{"compound": "cubic CaHfO3", "method": "r²SCAN+rVV10", "mass density [g cm⁻³]": 6.55, "cohesive energy per atom [eV per atom]": 7.02}
{"compound": "BaThN2", "space_group": "No. 194", "method": "r2SCAN", "mass density [g cm⁻³]": 8.40, "E_hull (compound itself excluded from the hull) [meV atom⁻¹]": -91, "cohesive energy per atom [eV per atom]": 5.80}
{"compound": "NbMnGe", "space_group": "No. 189", "method": "r2SCAN", "mass density [g cm⁻³]": 7.92, "E_hull (compound itself excluded from the hull) [meV atom⁻¹]": -58, "cohesive energy per atom [eV per atom]": 4.94, "density of states at the Fermi level [per eV per atom]": 0.57}
{"compound": "HfPt2Cu", "space_group": "Pmmn", "method": "r2SCAN", "mass density [g cm⁻³]": 16.94, "E_hull (compound itself excluded from the hull) [meV atom⁻¹]": -33, "cohesive energy per atom [eV per atom]": 6.33, "density of states at the Fermi level [per eV per atom]": 0.37}
{"compound": "Pb16Tm7ScSb8O48", "space_group": "No. 5", "method": "r²SCANh", "mass density [g cm⁻³]": 9.35, "E_hull (compound itself excluded from the hull) [meV atom⁻¹]": 25}
{"compound": "RbCuTe3", "space_group": "No. 14", "method": "r2SCAN", "mass density [g cm⁻³]": 4.95, "E_hull (compound itself excluded from the hull) [meV atom⁻¹]": 85, "cohesive energy per atom [eV per atom]": 2.69}
{"compound": "Mg2HgTe3", "space_group": "Cc", "method": "r²SCAN+rVV10", "mass density [g cm⁻³]": 5.17, "E_hull (compound itself excluded from the hull) [meV atom⁻¹]": 12, "cohesive energy per atom [eV per atom]": 2.71}
{"compound": "Th5AsS4", "space_group": "No. 71", "method": "PBEsol", "mass density [g cm⁻³]": 9.70, "E_hull (compound itself excluded from the hull) [meV atom⁻¹]": 10, "density of states at the Fermi level [per eV per atom]": 0.65}
{"compound": "Ga7Sb(BF4)8", "space_group": "No. 121", "method": "r2SCAN", "mass density [g cm⁻³]": 2.84, "E_hull (compound itself excluded from the hull) [meV atom⁻¹]": 111, "cohesive energy per atom [eV per atom]": 4.59}
{"compound": "L12 YPd3", "space_group": "Pm-3m", "method": "r2SCAN", "mass density [g cm⁻³]": 9.87, "cohesive energy per atom [eV per atom]": 4.99, "density of states at the Fermi level [per eV per atom]": 0.309}
{"compound": "AlTa2O6", "space_group": "P42/mnm", "method": "r2SCAN", "mass density [g cm⁻³]": 8.36, "E_hull (compound itself excluded from the hull) [meV atom⁻¹]": 34, "cohesive energy per atom [eV per atom]": 7.13}
{"compound": "SnGe4Te4S", "space_group": "No. 160", "method": "vdW-DF-cx", "mass density [g cm⁻³]": 6.06, "E_hull (compound itself excluded from the hull) [meV atom⁻¹]": 20}
{"compound": "Y2Be2FeSi2O10", "space_group": "No. 14", "method": "r2SCAN", "mass density [g cm⁻³]": 4.40, "E_hull (compound itself excluded from the hull) [meV atom⁻¹]": -8, "cohesive energy per atom [eV per atom]": 6.57, "measured": "density = 4.4 g/cm³ (gadolinite, monoclinic, natural mineral)"}
{"compound": "MgBe2Te3", "space_group": "Cmc21", "method": "vdW-DF3-opt2", "mass density [g cm⁻³]": 4.58, "E_hull (compound itself excluded from the hull) [meV atom⁻¹]": 32}
{"compound": "LaRhGe", "space_group": "No. 129", "method": "r2SCAN", "mass density [g cm⁻³]": 7.90, "cohesive energy per atom [eV per atom]": 5.35, "density of states at the Fermi level [per eV per atom]": 0.518}
{"compound": "BaCu2GeS4", "space_group": "No. 152", "method": "r2SCAN", "mass density [g cm⁻³]": 4.47, "E_hull (compound itself excluded from the hull) [meV atom⁻¹]": -3, "cohesive energy per atom [eV per atom]": 4.16, "measured": "BaCu2GeS4 (trigonal): density = 4.32 g/cm³ (directly measured, not X-ray)"}
{"compound": "Bi15FeV16O64", "space_group": "No. 119", "method": "r2SCAN", "mass density [g cm⁻³]": 6.17, "E_hull (compound itself excluded from the hull) [meV atom⁻¹]": 18, "cohesive energy per atom [eV per atom]": 5.18}
{"compound": "HfZr2N4", "space_group": "No. 62", "method": "r2SCAN", "mass density [g cm⁻³]": 8.16, "cohesive energy per atom [eV per atom]": 7.09}
{"compound": "Zr6C5", "space_group": "C2/m", "method": "PBEsol", "mass density [g cm⁻³]": 6.57, "E_hull (compound itself excluded from the hull) [meV atom⁻¹]": -14, "density of states at the Fermi level [per eV per atom]": 0.25}
{"compound": "Nb2SnB", "space_group": "No. 194", "method": "r2SCAN", "mass density [g cm⁻³]": 7.97, "E_hull (compound itself excluded from the hull) [meV atom⁻¹]": 29, "cohesive energy per atom [eV per atom]": 6.06, "density of states at the Fermi level [per eV per atom]": 0.50}
{"compound": "Ca3RhSn3", "space_group": "No. 12", "method": "r2SCAN", "mass density [g cm⁻³]": 5.13, "E_hull (compound itself excluded from the hull) [meV atom⁻¹]": 1, "cohesive energy per atom [eV per atom]": 3.80, "density of states at the Fermi level [per eV per atom]": 0.45}
{"compound": "RaRuO3", "space_group": "No. 221", "method": "r2SCAN", "mass density [g cm⁻³]": 9.22, "E_hull (compound itself excluded from the hull) [meV atom⁻¹]": 83, "cohesive energy per atom [eV per atom]": 5.16, "density of states at the Fermi level [per eV per atom]": 0.26}
{"compound": "HoGa6", "space_group": "No. 125", "method": "r2SCAN", "mass density [g cm⁻³]": 7.33, "E_hull (compound itself excluded from the hull) [meV atom⁻¹]": -8, "density of states at the Fermi level [per eV per atom]": 0.15}
{"compound": "double perovskite Ba2ScNbO6", "method": "r²SCAN+rVV10", "mass density [g cm⁻³]": 6.10, "E_hull (compound itself excluded from the hull) [meV atom⁻¹]": -93, "cohesive energy per atom [eV per atom]": 6.75}
{"compound": "Bi3SbS6", "space_group": "No. 11", "method": "r²SCAN+D4", "mass density [g cm⁻³]": 6.22, "E_hull (compound itself excluded from the hull) [meV atom⁻¹]": 2}
{"compound": "TiNiAs2", "space_group": "No. 62", "method": "r2SCAN", "mass density [g cm⁻³]": 7.07, "E_hull (compound itself excluded from the hull) [meV atom⁻¹]": 41, "cohesive energy per atom [eV per atom]": 4.42, "density of states at the Fermi level [per eV per atom]": 0.49}
{"compound": "La10Sn4O3", "space_group": "No. 139", "method": "r2SCAN", "mass density [g cm⁻³]": 6.80, "E_hull (compound itself excluded from the hull) [meV atom⁻¹]": 23, "cohesive energy per atom [eV per atom]": 5.17, "density of states at the Fermi level [per eV per atom]": 0.87}
{"compound": "PtS", "space_group": "No. 84", "method": "r²SCAN+rVV10", "mass density [g cm⁻³]": 11.08, "E_hull (compound itself excluded from the hull) [meV atom⁻¹]": 15, "cohesive energy per atom [eV per atom]": 5.10, "measured": "PtS (P42/mmc): density = 10.25 g/cm³, cohesive energy = 921 kJ/mol (heats of formation)"}
{"compound": "RbInTe", "space_group": "No. 62", "method": "rev-vdW-DF2", "mass density [g cm⁻³]": 4.60, "E_hull (compound itself excluded from the hull) [meV atom⁻¹]": 66}
{"compound": "TaNi9Sb2", "space_group": "No. 123", "method": "PBEsol", "mass density [g cm⁻³]": 10.73, "E_hull (compound itself excluded from the hull) [meV atom⁻¹]": 18, "density of states at the Fermi level [per eV per atom]": 0.94}
{"compound": "AgIn3As2Te2", "space_group": "No. 115", "method": "r²SCAN+rVV10", "mass density [g cm⁻³]": 5.80, "E_hull (compound itself excluded from the hull) [meV atom⁻¹]": 10, "cohesive energy per atom [eV per atom]": 3.11}
{"compound": "Hf2Ni3Si", "space_group": "P63/mmc", "method": "r2SCAN", "mass density [g cm⁻³]": 11.36, "E_hull (compound itself excluded from the hull) [meV atom⁻¹]": 50, "cohesive energy per atom [eV per atom]": 5.88, "density of states at the Fermi level [per eV per atom]": 0.72}